Formula	Symmetry	Theory	Remark	Result	measured
Ac<sub>2</sub>NpPuN<sub>6</sub>	P2<sub>1</sub>/c, monoclinic	r²SCAN shifted to the HSE06 gap	-	n(0) 2.96; electronic dielectric constant 8.77; refractive index n (λ = 589 nm) 3.35; long-wavelength birefringence 0.206; Δn(589 nm) 0.350; direct absorption edge (α = 1 μm⁻¹) 2.02 eV	-
LiYF4	I41/a	GW (G0W0 from r²SCAN)	-	calculated smallest direct band-gap energy E<sub>g</sub>,dir 12.53 eV; QP renormalization factor Z<sub>VBM</sub> 0.81; quasiparticle weight at the conduction band minimum 0.89; calculated energy gap including spin-orbit interaction 12.51 eV; calculated min. direct gap (incl. SOC) 12.51 eV	band gap = 10.0 eV (scheelite), band gap = 10.3 eV (scheelite, single crystal)
Cu<sub>2</sub>VO<sub>3</sub>(AsO<sub>4</sub>)	Cm, monoclinic	r²SCAN+U	-	electric field gradient V<sub>zz</sub> at Cu 20.2 ×10²¹ V/m²; (V<sub>xx</sub> − V<sub>yy</sub>)/V<sub>zz</sub> at the Cu site 0.42; Cu NQCC (absolute value) 107 MHz; frequency of the uppermost Cu NQR line 55.2 MHz; electric field gradient V<sub>zz</sub> at V 4.27 ×10²¹ V/m²; (V<sub>xx</sub> − V<sub>yy</sub>)/V<sub>zz</sub> at the V site 0.10	-
Ca<sub>16</sub>Mg<sub>12</sub>Pd	Cm, monoclinic	r2SCAN meta-GGA	-	product of resistivity and electron mean free path along the least favourable axis 33.6 ×10⁻¹⁶ Ω m²	-
Cu2PdSnSe4	I-42m	r2SCAN meta-GGA	elastically unstable	elastic stiffness C11 61.6 GPa; elastic stiffness C12 73.5 GPa; elastic stiffness C13 59.8 GPa; elastic stiffness C33 87.5 GPa; elastic stiffness C44 9.6 GPa; elastic stiffness C66 25.7 GPa	-
Na2Cd(SO4)2·2H2O	P21/c	r2SCAN meta-GGA	-	Pugh ratio (K/G) 2.32; longitudinal wave speed c<sub>L</sub> 4.60 km/s; transverse elastic wave velocity v<sub>t</sub> 2.41 km/s; mean sound speed 2.69 km/s; Debye temperature θ<sub>D</sub> 363 K; κ<sub>L</sub>,min 1.1 W/mK	-
NaGd<sub>2</sub>RuO<sub>6</sub>	P2<sub>1</sub>/c, monoclinic	r2SCAN meta-GGA	-	volume 12.4 Å^3/atom	-
In<sub>5</sub>Te	Cmmm, orthorhombic	r2SCAN meta-GGA	-	formation enthalpy -0.03 eV atom⁻¹	-
FeHP<sub>2</sub>O<sub>7</sub>	P2<sub>1</sub>/c, monoclinic	r²SCAN+U	-	volume 11.3 Å^3/atom	-
ordered RaTe<sub>0.2</sub>S<sub>0.8</sub>	C2/m, monoclinic	r²SCAN+rVV10	-	number of electrons in occupied 5s states per Te atom 1.9; band center ε_5s − E<sub>VBM</sub> of occupied Te states -9.09 eV; number of electrons in occupied 5p states per Te atom 5.4; band center ε_5p − E<sub>VBM</sub> of occupied Te states -0.65 eV; number of electrons in occupied 3p states per S atom 5.5; band center ε_3p − E<sub>VBM</sub> of occupied S states -1.09 eV	-
LaIrPtSn<sub>2</sub>	P4/nmm, tetragonal	r2SCAN meta-GGA	-	hyperbolic bandwidth 0.00 eV; interband ε<sub>2</sub> averaged over 800–2500 nm 37	-
Cs2NaYSb2	Ibam	r²SCAN+rVV10	-	formation enthalpy -0.89 eV atom⁻¹	-